Computed values

Sc3IrGaAl2Ge2 (Amm2) by r²SCAN => color coordinate L* 75, CIE 1976 a* coordinate 1, b* 0.00, chroma (C*ab) 1
tetragonal AlCu (P4/mmm, #123) by r²SCAN => color coordinate L* 90, CIE 1976 a* coordinate 1, b* 0.00, chroma (C*ab) 1
Ba4AgZn (P4/mmm) by r2SCAN+rVV10 => color coordinate L* 75, CIE 1976 a* coordinate 2, b* 6, chroma (C*ab) 6
trigonal Co₂Fe₇ (P3̄m1, #164) by r²SCAN => color coordinate L* 79, CIE 1976 a* coordinate -1, b* 4, chroma (C*ab) 4